Fe<sub>5</sub>Ge<sub>3</sub> (I4/mcm, no. 140) | BEEF-vdW (remark: doubtful: it includes the strain energy of another functional's geometry) | E<sub>f</sub>: 0.0 eV per atom